Computed values

crystal	space group	method	result	experiment
TlTi3C	Pm-3m	r2SCAN meta-GGA	density 7.83 g cm⁻³; signed distance to the hull of all other phases (positive above) 15 meV per atom; E_coh 5.28 eV/atom; electronic DOS g(EF) 0.58 per eV per atom	-
Rb2PbF6 (rubidium hexafluoroplumbate(IV))	P6_3mc	r2SCAN meta-GGA	density 5.02 g cm⁻³; signed distance to the hull of all other phases (positive above) 18 meV per atom; E_coh 3.68 eV/atom	-
Li5OBr3	P4/mmm	r2SCAN meta-GGA	density 3.18 g cm⁻³; E_coh 3.37 eV/atom	-
TiMoC2	R3m	r2SCAN meta-GGA	density 6.79 g cm⁻³; E_coh 6.96 eV/atom; electronic DOS g(EF) 0.045 per eV per atom	-
Ga3Co2	P-3m1	r2SCAN meta-GGA	density 8.06 g cm⁻³; signed distance to the hull of all other phases (positive above) 33 meV per atom; E_coh 3.76 eV/atom; electronic DOS g(EF) 0.62 per eV per atom	-
TlCaCl3	Pnma	r²SCAN+rVV10	density 4.10 g cm⁻³; signed distance to the hull of all other phases (positive above) 8 meV per atom; E_coh 3.88 eV/atom	TlCaCl3 (phase not stated): density = 3.77 g/cm³
Cu4NaP2	P4_2/mnm	r2SCAN meta-GGA	density 5.83 g cm⁻³; signed distance to the hull of all other phases (positive above) 22 meV per atom; E_coh 3.59 eV/atom; electronic DOS g(EF) 0.28 per eV per atom	-
AlPtIrLi	F-43m	GGA-PBEsol	density 13.70 g cm⁻³; electronic DOS g(EF) 0.24 per eV per atom	-
Ti4PbC2Bi	P-6m2	r2SCAN meta-GGA	density 8.32 g cm⁻³; signed distance to the hull of all other phases (positive above) 36 meV per atom; E_coh 5.52 eV/atom; electronic DOS g(EF) 0.61 per eV per atom	-
ZnIrFe2	P4/mmm	r2SCAN meta-GGA	density 11.80 g cm⁻³; signed distance to the hull of all other phases (positive above) 150 meV per atom; E_coh 4.54 eV/atom; electronic DOS g(EF) 0.22 per eV per atom	-
Ga2OF2	C2/c	r²SCAN+rVV10	density 4.19 g cm⁻³; signed distance to the hull of all other phases (positive above) 165 meV per atom; E_coh 4.26 eV/atom	-
WSeS (tungsten sulfide selenide)	P-3m1	r²SCAN+rVV10	density 8.43 g cm⁻³; signed distance to the hull of all other phases (positive above) 11 meV per atom; E_coh 5.48 eV/atom	-